amorphous In2O3, In atom (bonded to 5 O; to 6 O without the defect; 3.43 Å from the defect) at an O vacancy holding two H (charge 0; as two H on metals; the missing O was bonded to 4 In; nearest metals In at 1.8 Å, In at 2.4 Å, In at 2.5 Å, In at 3.1 Å and In at 3.7 Å) | HSE06 on r2SCAN geometries (remark: such values missed their lab check, which had only other elements; a learned potential made the glass) | indium-115 quadrupolar coupling C_Q 188 MHz